ZnO (P63mc) with Hf on 6.25% of the Zn sites (2.6×10²¹ cm⁻³), periodic array of neutral dopants, at the undoped r2SCAN lattice, site symmetry 3m, no spin-orbit coupling by HSE06 on r2SCAN geometries (remark: not checked against measurements; another form is close in energy, and other methods may prefer it) -> shift on doping of the lowest level into which the valence band edge splits -0.586 eV, spectral weight of the lowest level into which the valence band edge splits 7 %, shift on doping of the second-lowest level into which the valence band edge splits -0.022 eV, spectral weight of the second-lowest level into which the valence band edge splits 64 %
substitutionally Cl-doped w-CdS (P6₃mc), Cl_S at 1.39% site fraction of the S sublattice, 2.8×10²⁰ cm⁻³, ordered neutral dopants, r2SCAN+rVV10 lattice parameters of the pristine host, spin-orbit coupling neglected by LAK on r2SCAN geometries (remark: not checked against measurements) -> shift on doping of the lowest level into which the valence band edge splits -0.249 eV, spectral weight of the lowest level into which the valence band edge splits 9 %, shift on doping of the second-lowest level into which the valence band edge splits 0.001 eV, spectral weight of the second-lowest level into which the valence band edge splits 89 %
SiGe (F-43m) with Zn on 3.12% of the Ge sites (7.3×10²⁰ cm⁻³), ordered alloy, periodic array of neutral dopants, at the undoped r2SCAN lattice, no spin-orbit coupling by LAK on r2SCAN geometries (remark: not checked against measurements) -> shift on doping of the lowest level into which the valence band edge splits -0.636 eV, spectral weight of the lowest level into which the valence band edge splits 15 %, shift on doping of the second-lowest level into which the valence band edge splits 0.269 eV, spectral weight of the second-lowest level into which the valence band edge splits 83 %
Sb-doped CdTe (F-43m, 4.5×10²⁰ cm⁻³, 3.12% of Te sites substituted), ordered neutral dopants, r2SCAN+rVV10 lattice parameters of the pristine host, spin-orbit coupling neglected by r2SCAN (remark: not checked against measurements) -> shift on doping of the lowest level into which the valence band edge splits -0.349 eV, spectral weight of the lowest level into which the valence band edge splits 16 %, shift on doping of the second-lowest level into which the valence band edge splits 0.143 eV, spectral weight of the second-lowest level into which the valence band edge splits 83 %
InGaZnO4 (space group R3m) doped with 3.1×10²¹ cm⁻³ Ge on 25% of the Zn sites, Ga/Zn layer-ordered crystal, periodic neutral dopants on Cs sites, pristine r2SCAN cell, no SOC by HSE06 on r2SCAN geometries (remark: not checked against measurements; the host is distorted throughout the cell; the valence band edge is ill-defined) -> shift on doping of the lowest level into which the valence band edge splits -1.132 eV, spectral weight of the lowest level into which the valence band edge splits 10 %, shift on doping of the second-lowest level into which the valence band edge splits -0.332 eV, spectral weight of the second-lowest level into which the valence band edge splits 14 %, shift on doping of the third-lowest level into which the valence band edge splits 0.101 eV, spectral weight of the third-lowest level into which the valence band edge splits 10 %
MgZnO2 in space group Pmc2₁ doped to 1.3×10²¹ cm⁻³ with Ge on the Mg sublattice (6.25% of sites), ordered alloy, periodically repeated neutral dopants, lattice constants fixed at the undoped r2SCAN values, no SOC by r2SCAN (remark: not checked against measurements; the valence band edge is ill-defined) -> shift on doping of the lowest level into which the valence band edge splits -0.086 eV, spectral weight of the lowest level into which the valence band edge splits 63 %, shift on doping of the second-lowest level into which the valence band edge splits 0.197 eV, spectral weight of the second-lowest level into which the valence band edge splits 24 %
substitutionally Al-doped w-CdS (P6₃mc), Al_Cd at 1.39% site fraction of the Cd sublattice, 2.8×10²⁰ cm⁻³, ordered neutral dopants, r2SCAN+rVV10 lattice parameters of the pristine host, spin-orbit coupling neglected by LAK on r2SCAN geometries (remark: not checked against measurements) -> shift on doping of the lowest level into which the valence band edge splits -0.262 eV, spectral weight of the lowest level into which the valence band edge splits 10 %, shift on doping of the second-lowest level into which the valence band edge splits 0.001 eV, spectral weight of the second-lowest level into which the valence band edge splits 87 %
AlN:C (P63mc, [C] = 3.0×10²¹ cm⁻³, 6.25% of Al sites), neutral-dopant supercell, cell held at the pristine r2SCAN lattice, mirror-only site symmetry, spin-orbit coupling omitted by HSE06 on r2SCAN geometries (remark: not checked against measurements) -> shift on doping of the lowest level into which the valence band edge splits (majority spin) -0.086 eV, spectral weight of the lowest level into which the valence band edge splits (majority spin) 67 %, shift on doping of the second-lowest level into which the valence band edge splits (majority spin) 0.501 eV, spectral weight of the second-lowest level into which the valence band edge splits (majority spin) 17 %
Ti-doped ZnO (P63mc, 1.39% of Zn sites substituted, 5.9×10²⁰ cm⁻³), periodic charge-neutral doping, pristine r2SCAN lattice constants, SOC not included by r2SCAN (remark: not checked against measurements) -> shift on doping of the lowest level into which the valence band edge splits -0.307 eV, spectral weight of the lowest level into which the valence band edge splits 17 %, shift on doping of the second-lowest level into which the valence band edge splits 0.057 eV, spectral weight of the second-lowest level into which the valence band edge splits 74 %
Y-doped ZnO (P63mc, 1.39% of Zn sites substituted, 5.9×10²⁰ cm⁻³), periodic charge-neutral doping, pristine r2SCAN lattice constants, SOC not included by TASK on r2SCAN geometries (remark: not checked against measurements) -> shift on doping of the lowest level into which the valence band edge splits -0.265 eV, spectral weight of the lowest level into which the valence band edge splits 10 %, shift on doping of the second-lowest level into which the valence band edge splits 0.019 eV, spectral weight of the second-lowest level into which the valence band edge splits 85 %
lead-doped 4H-SiC (P6_3mc) containing 1.3×10²¹ cm⁻³ of substitutional Pb_C (2.78% of that sublattice), periodic supercell, dopant charge state q = 0, h site next to 4 Si, undoped r2SCAN cell parameters, site point group 3m, SOC not included by LAK on r2SCAN geometries (remark: not checked against measurements; another form is close in energy, and other methods may prefer it) -> shift on doping of the lowest level into which the valence band edge splits -0.208 eV, spectral weight of the lowest level into which the valence band edge splits 79 %, shift on doping of the second-lowest level into which the valence band edge splits 1.647 eV, spectral weight of the second-lowest level into which the valence band edge splits 14 %
Ca-doped GaN (P63mc, 1.39% of Ga sites substituted, 6.1×10²⁰ cm⁻³), periodic charge-neutral doping, pristine r2SCAN lattice constants, SOC not included by TASK on r2SCAN geometries (remark: not checked against measurements; its carriers are neither clearly free nor bound; the valence band edge is ill-defined) -> shift on doping of the lowest level into which the valence band edge splits (minority spin) -0.090 eV, spectral weight of the lowest level into which the valence band edge splits (minority spin) 30 %, shift on doping of the second-lowest level into which the valence band edge splits (minority spin) 0.075 eV, spectral weight of the second-lowest level into which the valence band edge splits (minority spin) 66 %